First-principles data

Within RPBE on r²SCAN geometries, the recoil ejection of I from the surface of Si(111) with one Si-H bond per outermost atom, of which 5.2 per nm² are converted to Si-I (kick along the outward normal to the I atom, which has 1 I-Si bond to the surface and is outermost, 1.15 nm² cell at 0 K) (remark: the same calculation in r2SCAN missed its lab check on differences between elements' cohesive energies) is found to have an unrelaxed removal energy of neutral I (all atoms fixed) of 2.29 eV.